Computed values

Compound  Symmetry  Method  Remark  Mixing enthalpy with respect to C2/m FrBrCl and C2/m CsBrCl [meV atom⁻¹]
Fr3CsBr4Cl4  Amm2  B3PW91  doubtful: it includes the strain energy of another functional's geometry  -0.049